Simulation summary

- spinel HgIn2S4: HSE06+SOC electrical conductivity per relaxation time σ/τ of the undoped material at 900 K 0.0025 ×10¹⁸ per Ω m s
- MgSnSb2 in I-42d, tetragonal: r²SCAN+rVV10 and r²SCAN maximum e33 over all directions 0.03 C/m², maximum longitudinal piezoelectric strain coefficient 0.5 pC/N, maximum shear piezoelectric charge constant 1.7 pC/N, hydrostatic charge coefficient dh (absolute value) 0.0 pC/N, maximum longitudinal piezoelectric voltage coefficient g33* 4.6 mV m/N, highest electromechanical coupling constant K² (thickness mode) 0.0 %
- K4Na2TeO6 in P2_1/c, monoclinic, mobile electrons: r²SCAN+SOC 600 K Seebeck coefficient when doped to 1e+18 carriers per cubic centimeter -484 μV/K, 600 K Seebeck coefficient when doped to 1e+19 carriers per cubic centimeter -288 μV/K, 600 K Seebeck coefficient when doped to 1e+20 carriers per cubic centimeter -117 μV/K
- Sn2P2S6 in Pc: r²SCAN+rVV10 phonon cut-off frequency ν_max 607 cm^-1, highest Γ-point LO phonon wavenumber 607 cm^-1, mean phonon frequency 235 cm^-1, Debye temperature from the mean lattice vibrational frequency 451 K, largest phonon band gap 98 cm^-1, zero-point vibrational energy (ZPVE) 43.8 meV/atom
- CrB-type YGe in Cmcm, orthorhombic, Y 3d XPS peak, reference: yttrium, in space group 194: r2SCAN binding energy with respect to EF 155.82 eV, core-electron binding energy shift (ΔCEBE) 0.02 eV, initial-state contribution to the core-level shift -0.14 eV, screening contribution to ΔEB 0.16 eV
- Li2WO3(TeO3) in P2_1/c, monoclinic: r2SCAN root-mean-square displacement of Li along one axis at 298 K 0.127 Å, root-mean-square displacement of W along one axis at 298 K 0.078 Å, root-mean-square displacement of Te along one axis at 298 K 0.080 Å, root-mean-square displacement of O along one axis at 298 K 0.103 Å
- CaCu4P2 in P42/mnm: r²SCAN+SOC (remark: The undoped crystal's own electrons and holes change the coefficient by 10 μV/K or more up to 10²¹ per cm³ at 300 K, up to 10²¹ at 600 K and up to 10²¹ at 900 K, and the second set's often at heavier doping and lower temperature too. Those values, of which some even have their sign reversed, hang on the overlap, and on giving electrons and holes the same relaxation time. r2SCAN can close a real gap) intrinsic charge-carrier density (ni, 300 K) 1.5e+21 cm^-3, intrinsic charge-carrier density (ni, 600 K) 1.6e+21 cm^-3, intrinsic charge-carrier density (ni, 900 K) 1.6e+21 cm^-3
- Sr3Mn2FeO9 in P-3m1: r²SCAN+U root-mean-square displacement of Sr along one axis at 298 K 0.076 Å, root-mean-square displacement of Mn along one axis at 298 K 0.052 Å, root-mean-square displacement of Fe along one axis at 298 K 0.058 Å, root-mean-square displacement of O along one axis at 298 K 0.083 Å
- La3CuSnS7 in P6_3, hexagonal: r2SCAN highest polar longitudinal optical phonon frequency 395 cm^-1
- Ba4InNbO8 in Cmmm, at 300 K: r2SCAN lattice thermal conductivity κL of an individual 100 nm crystallite along the a axis 2.4 W m⁻¹ K⁻¹, b-axis κph within one 100 nm crystallite 1.9 W m⁻¹ K⁻¹, κL along c in a single 100 nm grain 2.3 W m⁻¹ K⁻¹
- NiSeO3 in Pnma, orthorhombic, for T = 300 K: r²SCAN+U percentage ratio of third-order to harmonic forces under classical thermal sampling 14, four-phonon scattering as a percentage of all scattering of heat-carrying phonons 4, percentage of κ_lat carried by phonon coherences 6
- AgCu2SbS4 in I-42m, electrons: HSE06+SOC 300 K Seebeck coefficient when doped to 1e+18 carriers per cubic centimeter -251 μV/K, 300 K Seebeck coefficient when doped to 1e+19 carriers per cubic centimeter -95 μV/K, 300 K Seebeck coefficient when doped to 1e+20 carriers per cubic centimeter -52 μV/K